Simulation summary

Co2PdPt (space group P4/mmm) | OFR2 | volume 12.9 Å³/atom
CaGe₃S₄ (space group Pm, #6), -1.2% (010) biaxial strain | evGW0@r²SCAN | calculated smallest direct gap 0.986 eV
HgPbS2 (space group P-4m2), at 1 GPa | hybrid DFT (HSE06) | calculated band gap 1.19 eV
GaCd₂AgS₄ (space group Pmn2₁, #31) | DFT (PBEsol) | lowest optical phonon at the zone centre (negative if imaginary) 37.86 cm⁻¹
NiHf₅ (space group P4/mmm, #123) | PBEsol+SOC | density of states within about 0.2 eV of the Fermi level 1.052 states/eV per atom
InPd₃Mg₄ (space group P4/mmm, #123) | DFT (PBEsol) | density of states within about 0.2 eV of the Fermi level 0.358 states/eV per atom
Ba2SrSb2AsP3 (space group Cm) | hybrid DFT (HSE06) | calculated band gap 0.00 eV
ZnCd₂MgS₃O (space group Pm, #6) | TPSS (remark: doubtful: it includes the strain energy of another functional's geometry) | energy of formation -0.99 eV/atom